Calculated properties

formula, symmetry, case, theory, remark, result
rock-salt ZrN, Fm-3m, "As migration by the vacancy mechanism, path: the lowest for long-range travel, on N's site, paired with a vacancy of N", r2SCAN meta-GGA, not checked against measurements, activation energy for migration 3.65 eV
Ta2C (ditantalum carbide), "P-3m1, no. 164", aluminum hopping between interstitial positions, RPBE on r2SCAN geometries, not checked against measurements, "Em in the (001) plane 3.46 eV; upper bound on the migration barrier for three-dimensional diffusion 4.11 eV; solution energy at the highest saddle point, relative to bulk Al 8.67 eV"
4H-carborundum, "P6_3mc, no. 186", "vanadium hopping between interstitial positions, path: the lowest for long-range travel within one plane, charge +2", DFT (PBEsol), not checked against measurements, "activation energy for migration 3.32 eV; pressure derivative of the migration barrier, dE_m/dP 5.0 Å³"
rock-salt TiC, Fm-3m, "B migration by the interstitial mechanism, path: the lowest for long-range travel", DFT (PBEsol), not checked against measurements, "activation energy for migration 1.58 eV; pressure derivative of the migration barrier, dE_m/dP 3.1 Å³; lowest slope of migration energy vs. tensile biaxial strain in the (001) plane among hop orientations -196 meV/%; highest slope of migration energy vs. tensile biaxial strain in the (001) plane among hop orientations -25 meV/%; minimum strain derivative of the migration barrier over orientations, uniaxial stress along [100] (tensile strain positive) -80 meV/%; upper limit over orientations of the slope of hopping barrier versus tensile strain, uniaxial loading along [100] 60 meV/%"